First-principles data

With optB88-vdW//rev-vdW-DF2, we obtain for loss of a C atom from CHCC* to the Al/Sc-terminated Al3Sc(111) surface, leaving CHC* + C* (remark: the same calculation in rev-vdW-DF2 missed its lab check; a much lower path may exist) an activation barrier relative to the adsorbed reactant of 1.23 eV. Calculations on I–Si bond cleavage in adsorbed SiI on Mo(110), leaving I* and Si* with harmonic transition-state theory on optB88-vdW//rev-vdW-DF2 (remark: the same calculation in rev-vdW-DF2 missed its lab check on barriers; the saddle is mainly another motion than the bond's breaking) yield a log10(k1/s⁻¹), forward step, T = 200 °C of 10.8, a log10(k1/s⁻¹), forward step, T = 300 °C of 11.0, a log10(k1/s⁻¹), forward step, T = 400 °C of 11.2 and a log10 of the backward rate constant in site⁻¹ s⁻¹ at 300 °C and unit coverages of 0.1. With HSE06 on r2SCAN geometries, we obtain for an O atom (bonded to 1 In, 1 Ga and 1 Zn; 2.00 Å from the defect) at interstitial H (charge -1; as a hydroxyl; nearest metals Ga at 2.4 Å, Zn at 2.7 Å, Ga at 2.8 Å, Zn at 2.8 Å and Zn at 3.0 Å) in non-crystalline In–Ga–Zn oxide with [In]:[Ga]:[Zn] = 3:1:1 (remark: such values missed their lab check; a learned potential made the glass; it may ionize in a larger cell; metals trap two of the electrons, and in HSE06 such forms are almost never as stable as charge +1; includes a lasting rearrangement of the glass) an electric quadrupole coupling constant C_Q of the O-17 nucleus of 4.03 MHz. With r2SCAN + a Boltzmann size-effect model, we obtain for cubic HfRh3 in No. 221 ((001) surface orientation, in-plane transport direction orthogonal to [100], no grain boundaries, purely diffuse surface scattering) (remark: not checked against measurements; its bulk resistivity comes from a calculation that missed its lab check) a film resistivity ρ at t = 5 nm, T = 295 K of 17.7 micro-ohm cm, a film resistivity ρ at t = 10 nm, T = 295 K of 14.5 micro-ohm cm and a film resistivity ρ at t = 20 nm, T = 295 K of 12.8 micro-ohm cm. Calculations on a C atom (bonded to 2 O and C) of intact adsorbed EtCOOH on amorphous HfO2 with a surface OH density of 6.7 nm⁻² (coverage 0.84 × 10¹⁴ cm⁻²) with r2SCAN on r2SCAN+rVV10 geometries (remark: one small patch, and a learned potential made the glass) yield a ground-state q_Bader(C) of 1.62 e. With transition-state theory on HSE06-D3(BJ)//r2SCAN+rVV10, we obtain for the reaction Mo(CO)6 → Mo(CO)5* + CO on amorphous Si3N4 surface with 4.3 F atoms and 4.3 NH groups per nm² (supercell area 1.16 nm², p_gas = 10 Pa) (remark: r2SCAN+rVV10 missed its lab check on sticking probabilities; its edge-sharing tetrahedra may be unusually reactive; one patch of a glass that a learned potential made; the slab has a lower form) an Arrhenius activation energy Ea with the adsorbed state as initial state, T = 250 °C of 1.30 eV, a decadic logarithm of the rate coefficient in s⁻¹ for reaction out of the adsorbed state at 250 °C of 0.6, a lg(k_rev/s⁻¹), T = 250 °C of 5.1 and a log10 of the probability of reaction per gas-surface collision at 250 °C of -10.5. Calculations on an O atom (bonded to 1 In, 1 Ga and 1 Zn at 1.87 to 2.08 Å) in non-crystalline In–Ga–Zn oxide with [In]:[Ga]:[Zn] = 2:3:1 (no defects, quench #2) with r2SCAN with semicore states (remark: such values missed their lab check; a learned potential made the glass) yield an electric quadrupole coupling constant C_Q of the O-17 nucleus of 5.17 MHz. With r2SCAN+rVV10, we obtain for scandium-doped wurtzite GaN (33.3% of cation sites) ((0001) film, -3% biaxial strain, one Ga32Sc16N48 SQS) a mean Bader charge on Ga atoms of 1.65 e, a mean Bader charge on Sc atoms of 1.87 e and a mean Bader charge on N atoms of -1.72 e. Calculations on the homogeneous gas-phase protolytic reaction between SiHCl3 and HI producing SiHCl2I and HCl with CCSD(T)//ωB97X-D3(BJ) (remark: the same calculation in ωB97M-V missed its lab check on activation energies; its basis overbinds saddles with such heavy atoms, so the barrier is probably too low) yield a Δ‡H at 298 K (singlet PES, referenced to separated reactants) of 171.5 kJ mol⁻¹. Calculations on a Ga atom (bonded to 4 O; 2.96 Å from the defect) at interstitial H (charge +1; as a hydroxyl; nearest metals Ga at 2.5 Å, In at 2.7 Å, Zn at 2.7 Å, In at 2.9 Å and Ga at 2.9 Å) in non-crystalline In–Ga–Zn oxide with [In]:[Ga]:[Zn] = 1:2:1 with HSE06 on r2SCAN geometries (remark: such values missed their lab check; a learned potential made the glass; the sign means little, as η is near 1) yield a gallium-71 quadrupolar coupling C_Q of 17.5 MHz. Calculations on a Ga atom (bonded to 5 O; 3.10 Å from the defect) at interstitial H (charge +1; as a hydroxyl; nearest metals Zn at 2.3 Å, Zn at 2.3 Å, Zn at 2.5 Å, In at 2.6 Å and Ga at 2.9 Å) in non-crystalline InGaZnO4 with LAK on r2SCAN geometries (remark: such values missed their lab check; a learned potential made the glass; the sign means little, as η is near 1) yield a gallium-71 quadrupolar coupling C_Q of -10.9 MHz. Calculations on gaseous BCl2(dmp) (name: dichloro(3-dimethylaminopropyl)borane) with ωB97X-D3(BJ) yield a Hirshfeld atomic charge of B of 0.07 e, a charge on each chlorine atom by Hirshfeld partitioning of -0.18 e and a Hirshfeld charge on the 3-dimethylaminopropyl ligand of 0.29 e. With HISS, we obtain for antimony at a substitutional site neighboring chlorine in an interstitial position in diamond cubic silicon (μ_tot(q = +1) = 1 μB, μ_tot(q = 0) = 0 μB, q = 0 in a metastable atomic configuration) (remark: one charge is never the lowest (negative U); the pair isn't bound at some charges; such values missed their lab check) a vertical photoluminescence energy for electron capture at charge +1 of 0.07 eV, a vertical optical transition energy for electron ionization at q = 0 of 0.65 eV, a photon energy of vertical emission on hole capture at charge 0, if radiative of 0.77 eV and a vertical absorption energy for exciting a valence band electron to the defect at charge +1 of 1.35 eV. Calculations on a pair of neutral Sc and I atoms in vacuum (lowest state found, V(r)/(Z_1Z_2e²/4πε_0r)) with scalar-relativistic r2SCAN (remark: not checked against measurements) yield a screening function of the repulsive pair potential at 2 Å of 9.25e-05, a screening function of the repulsive pair potential at 2.2 Å of -0.000284 and a screening function of the repulsive pair potential at 2.4 Å of -0.000502. Calculations on the aqueous cleavage of the Hf-O bond of Hf(OH)3-OSi(OH)3 (a cluster model of a silicate of Hf) by HF with H3O⁺ (3 further explicit waters, etchant at 1 mol/L, its parts already together, a path on which the metal first binds the new group) with ωB97M-V/C-PCM//B3LYP-D4 (remark: this method missed its lab check; the change with temperature is unreliable; the metal has fewer neighbors than in many solids, so may react far more easily than its film; the metal may hold too few waters; ωB97M-V's barriers on metals are below measured ones; forms with a further bridge, which can be much lower, were left out) yield a log10 of the reaction rate per bond in 1/s from the Eyring equation at 80 °C with the preassociated etchant complex at 1 M of 1.2. With DFT-PBEsol, we obtain for a (110)-stacked superlattice of perovskite-structured SrTiO3 and BaTiO3 (2 and 2 cation planes in turn, stress-free, space group Pc, pseudocubic axes a ≤ b) (remark: not checked against measurements) a cell length a of 3.945 Å, a b of 3.945 Å, a lattice parameter c of 3.935 Å, a V/f.u. of 61.23 Å^3, an average M–X–M angle between connected octahedra of 173.7 ° and a maximum deviation of the cell angles from 90° of 0.2 °.